First-principles data

Task: estimate the GW (G₀W₀@PBEsol) result for barium platinate in P63mc.
Answer: computed band gap 3.60 eV

Task: estimate the DFT (LDA) result for MgNi5P2 (magnesium nickel phosphide) in Immm.
Answer: computed band gap 0.00 eV

Q: What does HISS give for the (001) surface of Y-Sc compound Y3Sc2 in C2/c (d_slab = 4.1 Å)?
A: The computed band gap is 0.00 eV.

Q: What does HISS give for the (11-20) surface of UBi2O6 (uranium bismuth oxide) in P-3m1 (d_slab = 7.7 Å)?
A: The computed band gap is 3.66 eV.

Q: What does DFT-PBEsol give for the (0001) surface of Ru in R-3m (10.7 Å film)?
A: The computed band gap is 0.00 eV.
Experimentally, bulk Ru (hexagonal, P63/mmc) has a band gap of 0 eV (a metal, no gap).

Q: What does DFT-PBEsol give for the (110) surface of NaAuC2 (sodium gold carbide) in P4/mmm (d_slab = 7.9 Å)?
A: The computed band gap is 1.38 eV.

Task: estimate the OFR2 result for the Zr-Os-Fe-Sn compound ZrOsFeSn in P-43m.
Answer: computed band gap 0.00 eV

Q: What does HSE12 give for the (11-20) surface of Mg-Pt-Al compound Mg2PtAl in P63/mmc (d_slab = 10.9 Å)?
A: The computed band gap is 0.00 eV.

Q: What does hybrid DFT (HSE06) give for the (001) surface of Au-Zn-Al compound Au5Zn2Al2 in C2/m (d_slab = 5.2 Å)?
A: The computed band gap is 0.00 eV.

Q: What does rev-vdW-DF2 give for a (10-10) film of BaO (about 8 Å thick)?
A: The computed band gap is 1.39 eV.

Q: What does hybrid DFT (HSE06) give for the (101) surface of Fe-Bi compound FeBi2 in I4/mcm (d_slab = 6.5 Å)?
A: The computed band gap is 0.00 eV.

Q: What does TM give for the (010) surface of MgCdSeTe in Cc (4.4 Å film)?
A: The computed band gap is 2.70 eV.